Q: What does DFT (PBEsol) give for a (10-10) slab of MgSc2Hf (R-3m, no. 166) (9.2 Å film)?
A: The vacuum work function is 3.47 eV.

Q: What does BEEF-vdW give for a 2D sheet of Hf2TaSSe5 (Cm, no. 8) (1 layer) (remark: doubtful)?
A: The vacuum work function is 5.17 eV.

Task: estimate the DFT (LDA) result for a (110) slab of RhIr2Te6 (C2/m, no. 12) (7.9 Å film).
Answer: vacuum work function 5.11 eV

Q: What does r2SCAN+D3(BJ) give for a (100) slab of CaY2As2 (P4/mbm, no. 127) (11.6 Å film)?
A: The vacuum work function is 3.55 eV.

Task: estimate the DFT (r2SCAN) result for a (110) slab of ZrAuGa (Pnma, no. 62) (3.4 Å film).
Answer: vacuum work function 4.11 eV

Q: What does DFT (LDA) give for a (001) slab of CsTlTeSe2 (C2/m, no. 12) (9.0 Å film) (remark: doubtful)?
A: The vacuum work function is 3.82 eV.

Q: What does BEEF-vdW give for a (110) slab of Mg2Y3Ag (P4/mmm, no. 123) (10.4 Å film)?
A: The vacuum work function is 3.69 eV.

Task: estimate the DFT (PBEsol) result for a (100) slab of MoIr2 (Pnma, no. 62) (7.1 Å film).
Answer: vacuum work function 5.06 eV

Task: estimate the DFT (r2SCAN) result for a (010)-oriented slab of barium silicide (BaSi2) (about 8 Å thick, with Sr for the outermost Ba).
Answer: vacuum work function 3.86 eV

Task: estimate the DFT (r2SCAN) result for a (100) slab of NiCu3 (I4/mmm, no. 139) (5.3 Å film).
Answer: vacuum work function 4.73 eV

Q: What does hybrid DFT (HSE06) give for a (10-10) film of Pd2Te3 (about 11 Å thick, with Se for the outermost Te)?
A: The vacuum work function is 5.29 eV.

Q: What does r2SCAN+SOC give for a (100) slab of Pd2Au2Bi (P4/mbm, no. 127) (10.8 Å film)?
A: The vacuum work function is 4.77 eV.